First-principles data

With DFT (r2SCAN), we obtain for Ir3Ga2S2 (R-3m, no. 166) a minimum Ir–S interatomic distance of 2.29 Å, a minimum Ga–S interatomic distance of 2.60 Å and a minimum Ir–Ga interatomic distance of 2.65 Å. With DFT (r2SCAN), we obtain for Pd4GeSe8 (R-3m, no. 166) an E_f of -0.26 eV atom⁻¹. With DFT (r2SCAN), we obtain for TaNbCo4 (F-43m, no. 216) a bare Drude plasma energy of 3.04 eV, an energy of the lowest-lying plasmon of 9.18 eV, a plasmonic FOM (−Re ε/Im ε) at 633 nm of 0.08, a fraction of incident sunlight absorbed by an opaque specimen of 35 %, a daylight transmission at 10 nm thickness of 18 % and an average interband ε₂ between 800 and 2500 nm of 72. Calculations on VW2Cr3 (P4/mmm, no. 123) with DFT (r2SCAN) yield a 11 component of the elastic stiffness tensor in Voigt notation of 452 GPa, a 12 component of the elastic stiffness tensor in Voigt notation of 120 GPa, a 13 component of the elastic stiffness tensor in Voigt notation of 116 GPa, a 33 component of the elastic stiffness tensor in Voigt notation of 452 GPa, a 44 component of the elastic stiffness tensor in Voigt notation of 88.4 GPa and a 66 component of the elastic stiffness tensor in Voigt notation of 92.5 GPa. Calculations on CsLi2AcBi2 (P-3m1, no. 164) with r2SCAN+rVV10 yield a magnitude of e²qQ/h at the Li site of 0.214 MHz, a highest NQR transition frequency for Li of 0.107 MHz, an electric field gradient Vzz at Ac of 1.27 ×10²¹ V/m², an EFG asymmetry (Ac) of 0.00, an electric field gradient Vzz at Bi of 4.76 ×10²¹ V/m² and an EFG asymmetry (Bi) of 0.00. Calculations on CrSb2Se4 (C2/m, no. 12) with r2SCAN+rVV10 yield a mean Bader atomic volume of chromium of 12.1 Å3, a mean Bader atomic volume of antimony of 24.0 Å3 and a mean Bader atomic volume of selenium of 29.6 Å3. Calculations on the Mössbauer signal from 99Ru nuclei in LiBi2RuO6 (P21/c, no. 14) with DFT (r2SCAN) yield a Ru Mössbauer isomer shift with respect to ruthenium metal of 0.02 mm/s, a quadrupole coupling eQV_zz at the Ru site of -0.24 mm/s, an electric field gradient Vzz at Ru of -3.08 ×10²¹ V/m² and an EFG asymmetry (Ru) of 0.55. Calculations on InZrS2 (R3m, no. 160) with DFT (r2SCAN) yield an ωp of 3.65 eV, a vF,rms of 4.83 ×10⁵ m/s, a figure of merit ρ0λ of 19.4 ×10⁻¹⁶ Ω m², a minimum plasma frequency of 1.68 eV, a maximum Drude plasma frequency of 4.31 eV and a ρ0λ along the best axis of 14.0 ×10⁻¹⁶ Ω m². Calculations on AgAl2O(BO3)2 (C2) with r2SCAN shifted to the HSE06 gap yield a refractive index na at 589 nm of 1.40, an index of refraction for b-polarized light (589 nm) of 2.47 and a refractive index at 589 nm normal to the ab plane of 3.48. Calculations on SrGeP (P4/nmm, no. 129) with r2SCAN+rVV10 yield a germanium 4s occupation number per atom of 1.6, a centre of gravity of the occupied Ge 4s states with respect to the Fermi energy of -8.19 eV, a germanium 4p occupation number per atom of 2.6, a phosphorus 3p occupation number per atom of 4.4 and a centre of gravity of the occupied P 3p states with respect to the Fermi energy of -2.32 eV. Calculations on Rh5Ir4Pt (P4/mmm) with DFT (r2SCAN) yield an ωp of 7.85 eV, a vF,rms of 5.50 ×10⁵ m/s, a figure of merit ρ0λ of 4.66 ×10⁻¹⁶ Ω m², a minimum plasma frequency of 6.53 eV, a maximum Drude plasma frequency of 8.44 eV and a ρ0λ along the best axis of 4.03 ×10⁻¹⁶ Ω m². With DFT (r2SCAN), we obtain for Au3In2Ga (C2/c, no. 15) a bare Drude plasma energy of 7.24 eV, an unscreened plasma energy (minimum over polarisation directions) of 7.04 eV, an energy of the lowest-lying plasmon of 10.16 eV, a plasmonic FOM (−Re ε/Im ε) at 633 nm of 1.5, a fraction of incident sunlight absorbed by an opaque specimen of 16 % and a daylight transmission at 10 nm thickness of 18 %.